Calculated properties

1. cubic potassium tantalum oxide: r²SCAN magnetic moment per atom 0.00 Bohr magnetons per atom
2. RhIrWO6 (P321): r²SCAN+U magnetic moment per atom 0.00 Bohr magnetons per atom
3. monoclinic SbTe2 (P21/c, No. 14): r²SCAN+rVV10 magnetic moment per atom 0.00 Bohr magnetons per atom
4. monoclinic Tl2V3O7 (C2/m, No. 12): r²SCAN+U magnetic moment per atom 0.00 Bohr magnetons per atom
5. trigonal Ti2Nb (P-3m1, No. 164): r²SCAN magnetic moment per atom 0.00 Bohr magnetons per atom
6. tetragonal Li2Pd4As (P4/mmm, No. 123): r²SCAN magnetic moment per atom 0.00 Bohr magnetons per atom
7. CoZnGa2 (P42/mnm): r²SCAN magnetic moment per atom 0.00 Bohr magnetons per atom
8. Ta2W2Mo2C3N3 (Imm2): r²SCAN magnetic moment per atom 0.00 Bohr magnetons per atom
9. orthorhombic LiNb3 (Cmme, No. 67): PBEsol magnetic moment per atom 0.00 Bohr magnetons per atom
10. orthorhombic MoO2Cl2 (molybdenum dioxydichloride) (Cmc21, No. 36): r²SCAN magnetic moment per atom 0.00 Bohr magnetons per atom
11. orthorhombic MgIrB4 (Pbam, No. 55): r²SCAN magnetic moment per atom 0.00 Bohr magnetons per atom
12. rhombohedral BaSeO3 (barium selenite) (R3c, No. 161): r²SCAN magnetic moment per atom 0.00 Bohr magnetons per atom
13. Cs6TlGaSb4 (P21/m): r²SCAN magnetic moment per atom 0.00 Bohr magnetons per atom
14. tetragonal TiTaN2 (P4/mmm, No. 123): r²SCAN magnetic moment per atom 0.00 Bohr magnetons per atom
15. trigonal Au2Cd3 (P-3m1, No. 164): r²SCAN+rVV10 magnetic moment per atom 0.00 Bohr magnetons per atom
16. Nb6C5N (C2/m): r²SCAN magnetic moment per atom 0.00 Bohr magnetons per atom
17. orthorhombic GdWN3 (Pna21, No. 33): r²SCAN magnetic moment per atom 0.00 Bohr magnetons per atom
18. orthorhombic Ba6IrAu (Fdd2, No. 43): r²SCAN magnetic moment per atom 0.00 Bohr magnetons per atom
19. trigonal CaI2 (calcium iodide) (P-3m1, No. 164): r²SCAN+rVV10 magnetic moment per atom 0.00 Bohr magnetons per atom
20. L12 MgAg3 (Pm-3m): r²SCAN magnetic moment per atom 0.00 Bohr magnetons per atom
21. As2Te3 (P-3m1): r²SCAN+rVV10 magnetic moment per atom 0.00 Bohr magnetons per atom
22. Zr(TeO3)2 (Pa-3): r²SCAN+rVV10 magnetic moment per atom 0.00 Bohr magnetons per atom
23. orthorhombic CdIn3SnP5 (C2221, No. 20): r²SCAN+rVV10 magnetic moment per atom 0.00 Bohr magnetons per atom
24. tetragonal Hg4ZnAs2I4 (I-4, No. 82): r²SCAN+rVV10 magnetic moment per atom 0.00 Bohr magnetons per atom